First-principles data

BiCsSSe in #160, (0001) biaxial strain, ε = -1.6%
functional: PBEsol
remark: doubtful
m_h* (harmonic average over directions): 0.650 mₑ

Ag4Au in #71
functional: PBEsol
density of states within about 0.2 eV of the Fermi energy: 0.251 states/eV per atom

alpha-nickel molybdate, (100) biaxial strain, ε = +0.8%
functional: PBEsol
remark: doubtful
m_h* (harmonic average over directions): 3.414 mₑ

TaSn2LaO6 in #225
functional: PBEsol
min. optical phonon freq. at Γ (imag. as negative): -232.1 1/cm
optical absorption threshold at 10 per micron: 2.520 eV
optical reflectance for 589 nm light: 28.60 %
refractive index n (λ = 589 nm): 3.284
refractive index n (λ = 193 nm): 1.265
extinction coefficient k at 193 nm: 1.678

Be3Cd5S7Te in #8, uniaxial ε_[010] = -3%, ε_⊥ = 0
functional: HSE06
computed VBM–CBM gap: 2.25 eV

LiFePb2O6 in I4/m
functional: MACE-MPA-0 (machine-learned potential)
remark: without LO-TO splitting
highest phonon wavenumber at q = 0 (without LO–TO splitting): 559 1/cm

9R-zinc sulfide in #160
functional: HSE06
computed E_g^dir: 3.337 eV
m_h* (harmonic average over directions): 0.435 mₑ
measured: ZnS (phase not stated): hole mass 0.59 m_e; ZnS (sphalerite, F-43m): band gap 3.7 eV (0 K)

RuMoNb2 in #225
functional: SOGGA11
density of states within about 0.2 eV of the Fermi energy: 0.562 states/eV per atom
VRH shear modulus G: 88.10 GPa
Hill Young's modulus E_H: 232.8 GPa
elastic constant C11: 410.7 GPa
elastic constant C12: 119.5 GPa
elastic constant C44: 62.17 GPa

PtTiSi2 in #47, uniaxial [010] strain of -2%
functional: BLYP
density of states within about 0.2 eV of the Fermi energy: 0.550 states/eV per atom
average Fermi velocity: 4.776 10⁵ m/s

Ti5In3 in Cmmm
functional: HSE06
average volume per atom: 18.5 Å^3/atom

ordered Ta0.25Nb0.75As0.5P0.5 in #5, (001) biaxial strain, ε = +3%
functional: LDA
computed VBM–CBM gap: 0.00 eV

NaSeO4 in #2
functional: MACE-MPA-0+D3(BJ) (machine-learned potential)
VRH shear modulus G: 16.18 GPa
Hill Young's modulus E_H: 41.85 GPa
Poisson's ratio (Hill): 0.293
longitudinal wave velocity of the polycrystalline aggregate: 4.166 km/s
transverse elastic wave velocity in the polycrystal: 2.253 km/s
Debye temperature from elastic wave velocities: 307.6 K

AlGa5Co6 in #65
functional: HSE06
density of states within about 0.4 eV of the Fermi energy: 0.330 states/eV per atom

Au4LaBa3 in #123
functional: r2SCAN
ΔE_f: -0.80 eV per atom

HfBaSb2O8 in #164
functional: PBEsol
ΔE_f: -2.12 eV per atom

ordered Fe3Si0.5Ge0.5 in #123, collinear AFM, moments changing sign from one (100) plane to the next
functional: rMGGAC
density of states within about 0.2 eV of the Fermi energy: 0.731 states/eV per atom
degree of spin polarisation around E_F: 3.45 %
maximum spin magnetic moment on a single atom: 2.869 μ_B

ordered Mg0.8Zn0.2S in #160, uniaxial [11-20] strain of +1.5%
functional: HSE06
average volume per atom: 22.2 Å^3/atom

Mo2Re2S7Se in P3m1, at 0.5 GPa
functional: HSE06+D3(BJ)
average volume per atom: 16.7 Å^3/atom

Sr2AsI in #166
functional: HSE06
electron effective mass m*: 0.42 mₑ

InAuSe2 in #166
functional: PET-OMAD-S (machine-learned potential)
remark: without LO-TO splitting
highest phonon wavenumber at q = 0 (without LO–TO splitting): 256 1/cm

PdCs2F6 in #225
functional: PBEsol
remark: doubtful
m_h* (harmonic average over directions): 5.585 mₑ

Sn2Pd5 in #123
functional: PBEsol
ΔE_f: -0.51 eV per atom

BaYBi in I4/mmm
functional: r2SCAN
a-axis lattice constant: 4.988 Å
c: 18.29 Å
density ρ: 6.353 g/cm^3
average nearest-neighbor distance: 3.437 Å

AlZnRh4Sc2 in #123
functional: PBEsol
average volume per atom: 14.5 Å^3/atom